{"compound": "oxygen vacancy near the a-Al2O3/a-In3GaZn2O8 interface", "system": "depth in a-Al2O3 = 1.3 Å, relative to interface 1", "method": "TASK", "remark": "one site in one model; one charge is only metastable; a nearby site is lower; a lower state of another sort isn't counted; a lower structure may be missing; the same calculation in HSE06 missed its lab check", "Et − Ev (+2/+1), a-In3GaZn2O8 [eV]": 2.65, "Et − Ev (+2/0), a-In3GaZn2O8 [eV]": 2.28}
{"compound": "O_i near the a-HfO2/a-In3GaZn2O8 interface", "system": "5.8 Å into the amorphous In3GaZn2O8 from interface 2, bonded to 1 O at charge +2, bonded to 1 Ga + 2 In + 1 Zn at charge -2", "method": "DFT-HSE06", "remark": "one site in one model; a metastable level; the glass itself may hold the carrier; the defect moves or rebonds away from this site; not converged with the cell's size; this method missed its lab check", "Et − Ev (+1/0), a-In3GaZn2O8 [eV]": 0.69, "(+1/0) charge transition level below the CBM of amorphous In3GaZn2O8 [eV]": 1.57, "Et − Ev (+1/0), a-HfO2 [eV]": 0.89, "(+1/0) charge transition level below the CBM of amorphous HfO2 [eV]": 4.67, "Et − Ev (-1/-2), a-In3GaZn2O8 [eV]": 1.36, "(-1/-2) charge transition level below the CBM of amorphous In3GaZn2O8 [eV]": 0.90}